DFT results

[a learned potential, which relaxed it where DFT didn't] MnNi6BeTe in Amm2: volume V from ML-potential-only geometry optimization = 12.75 Å^3/atom, formation energy from geometry optimization with a machine learning interatomic potential alone = -0.158 eV/atom, MLIP E_hull (MLIP-relaxed structure) = 79 meV/atom
[a learned potential, which relaxed it where DFT didn't] YFe3O6 in R3: volume V from ML-potential-only geometry optimization = 10.82 Å^3/atom, formation energy from geometry optimization with a machine learning interatomic potential alone = -2.270 eV/atom, MLIP E_hull (MLIP-relaxed structure) = 65 meV/atom